DFT results

Task: estimate the r²SCAN+rVV10 result for Cu2GeTe3 (No. 44).
Answer: total solar absorptance of an opaque surface 64 %, visible light transmittance of a 10 nm film 44 %, spectral extent of optical hyperbolicity 0.00 eV and mean imaginary part of the interband dielectric function from 800 to 2500 nm 12

Task: estimate the DFT (r2SCAN) result for AgPd2Ta (No. 123).
Answer: V/N 16.1 Å^3/atom

Q: What does hybrid DFT (HSE06) give for BaSiTeO6 (No. 163)?
A: The calculated min. direct gap is 5.49 eV, the calculated Eg^SOC is 5.33 eV and the calculated Eg^dir (with SOC) is 5.48 eV.

Task: estimate the hybrid DFT (HSE06) result for TaTiGaO6 (No. 102).
Answer: calculated band gap 3.51 eV

Q: What does DFT (r2SCAN) give for Ru4Nb5Si4 (No. 87)?
A: The real part ε1 of the complex permittivity for 633 nm light is 2.9 and the ε2 at 633 nm is 34.

Task: estimate the DFT (r2SCAN) result for RuNa2O3 (No. 12).
Answer: dNN(Ru–O) 1.98 Å and dNN(Na–O) 2.23 Å

Task: estimate the r²SCAN+rVV10 result for ordered TlBr0.2Cl0.8 (No. 166).
Answer: formation energy from the elements -1.12 eV/atom

Q: What does DFT (r2SCAN) give for Zn3PdLa2Ge4 (No. 115)?
A: The real part ε1 of the complex permittivity for 633 nm light is -2.7 and the ε2 at 633 nm is 25.